Within DFT-PBE, Br_Te (site 2 of 3) in ordered In0.8Ga0.2Te (R-3m) (x_Br = 6.67%) is found to have a density of states within about 0.4 eV of the Fermi energy of 0.458 states/eV per atom.
Within optB88-vdW, As_Se (next to 3 Ta) in TaSnSe4 (P-3m1) (x_As = 25%) is found to have a density of states within about 0.4 eV of the Fermi energy of 0.294 states/eV per atom.
Within DFT-PBEsol, W_Mo in MoAg (P21/m) (1 in every 16 substituted) is found to have a density of states within about 0.4 eV of the Fermi energy of 0.556 states/eV per atom.
Within DFT-PBE, CaGe2 (P63mc) is found to have a density of states within about 0.4 eV of the Fermi energy of 0.117 states/eV per atom.
Within PBEsol+SOC, S_N in rock-salt thorium mononitride (Fm-3m) (1 in every 16 substituted) is found to have a density of states within about 0.4 eV of the Fermi energy of 0.448 states/eV per atom.
Va_C^{×} (next to 1 Hf, 1 Nb and 4 Ta) in HfTaNbC3 (I4mm) (30 atoms/cell) was studied in DFT-PBE, where its density of states within about 0.4 eV of the Fermi energy equals 0.312 states/eV per atom.
WTaS2Se2 (P3m1) was studied in r²SCAN+rVV10, where its density of states within about 0.4 eV of the Fermi energy equals 0.336 states/eV per atom.
Within WC, Y substituting for La in fcc La (Fm-3m) (1 in 27) (remark: doubtful: the cells may differ in a second way, such as a distortion that only some of them made, so their differences needn't come from the stated change) is found to have a density of states within about 0.4 eV of the Fermi energy of 1.621 states/eV per atom.
Ni_Fe in MnFe2Co (P2/m) (x_Ni = 25%) was studied in DFT-PBE, where its density of states within about 0.4 eV of the Fermi energy equals 1.204 states/eV per atom, its spin polarization around the Fermi energy equals -7.24 %, its total magnetic moment per cell equals 16.86 Bohr magnetons and its largest single-site spin moment (m_max) equals 2.635 Bohr magnetons.
Li21Al2Ga12 (R-3) (far pair) was studied in MS2, where its density of states within about 0.4 eV of the Fermi energy equals 0.178 states/eV per atom.
Within DFT-PBE, CsOs2O6 (I41/amd) (remark: doubtful: the average over energy may be far from the value at the Fermi level itself, and can even change the other way) is found to have a density of states within about 0.4 eV of the Fermi energy of 0.604 states/eV per atom.
A neutral Si-on-Ge antisite (site 1 of 2) in Si2CGe (R3m) (32-atom cell) was studied in GFN1-xTB (tight binding), where its density of states within about 0.4 eV of the Fermi energy equals 0.100 states/eV per atom.
Bi_Ge in ordered Si1.5Ge0.5C (P3m1) (1 in every 4 substituted) was studied in PBE+D3(BJ), where its density of states within about 0.4 eV of the Fermi energy equals 0.163 states/eV per atom.
Within DFT-PBE, C_N (site 1 of 3) in HfZrNbN3 (C2) (1 in every 15 substituted) is found to have a density of states within about 0.4 eV of the Fermi energy of 0.359 states/eV per atom.
CaMg4Y (F-43m) was studied in optB86b-vdW, where its density of states within about 0.4 eV of the Fermi energy equals 0.806 states/eV per atom.
Within DFT-PBEsol, Va_Nb^{×} in C15 NbCr2 (24 atoms/cell) (remark: doubtful: the average over energy may be far from the value at the Fermi level itself, and can even change the other way) is found to have a density of states within about 0.4 eV of the Fermi energy of 0.914 states/eV per atom.